formula  theory  remark  adatom-surface atom exchange rate per path at 25 °C [s⁻¹]  adatom-surface atom exchange rate per path at 100 °C [s⁻¹]  adatom-surface atom exchange rate per path at 250 °C [s⁻¹]  adatom-surface atom exchange rate per path at 400 °C [s⁻¹]
a single Co adatom on Ta(110) with Ti in a quarter of its top layer  transition-state theory on r2SCAN+rVV10 with PBEsol's prefactor  not checked against measurements; functionals disagree on its spin; the slab's magnetism may be an artefact; the added element's arrangement is assumed; the prefactor is assumed, and may be tenfold off  1.1e-12  8.2e-08  0.029  34